La2Ni4AsPN2 [Amm2] by LDA => density of states within about 0.4 eV of the Fermi energy 0.671 states/eV per atom